| formula | case | theory | remark | result |
|---|---|---|---|---|
| NaAlSi | (100) film, about 8 Å thick | PBE+D3(BJ) | doubtful: the gap is so narrow that the bands may be crossed or inverted | calculated band gap 0.09 eV |
| Sn2GeSe6 | isolated sheet | PBE+D3(BJ) | - | IP 5.75 eV |